Computed values

Zn6Cr (space group I4/mmm), Al dopant on a Zn site (Al_Zn) (site 1 of 2), 1 in every 24 substituted
functional: DFT (PBEsol)
lattice constant a: 5.227 Å
lattice constant c: 7.462 Å
mean distance from the doped site to its 10 nearest neighbours: 2.636 Å
change in volume per atom: -0.204 %

V2Ti3ZrC6(100) surface (space group C2/m), slab thickness = 13.7 Å
functional: DFT (r2SCAN)
work function: 4.2 eV

MgScGa (space group P-62m), (10-10) surface, 12.0 Å film
functional: hybrid DFT (HSE06)
calculated band gap: 0.0 eV

CdHg3Zn4S8 (space group P3m1), Ga substituting for Zn (site 2 of 4), 1 in 12
functional: hybrid DFT (HSE06)
calculated widest gap near the Fermi level: 0.689 eV
calculated gap between filled and empty levels: 0.000 eV